Calculations on the La<sub>2</sub>PtPd (11-20) surface (R-3m) (t<sub>film</sub> = 6.3 Å) with rMS-RPBEl (remark: doubtful: it includes the strain energy of another functional's geometry) yield a surface energy of 0.9 J/m2.
With HSE06, we obtain for LaCu<sub>2</sub>Zn<sub>2</sub> (I4/mmm) a density of states within about 0.4 eV of the Fermi level of 0.550 states/eV per atom.